DFT results

| Formula | Symmetry | Theory | Remark | Piezoelectric matrix element e11 (stress-charge form) [C/m²] | Piezoelectric matrix element e12 (stress-charge form) [C/m²] | Piezoelectric matrix element e13 (stress-charge form) [C/m²] | Piezoelectric matrix element e14 (stress-charge form) [C/m²] | Piezoelectric matrix element e15 (stress-charge form) [C/m²] | Piezoelectric matrix element e16 (stress-charge form) [C/m²] |
|---|---|---|---|---|---|---|---|---|---|
| Bi2MnInO6 | #1 | r2SCAN+U and HSE06 | signs depend on the cell's orientation | 0.03 | -2.71 | -1.11 | 0.03 | -0.38 | 1.55 |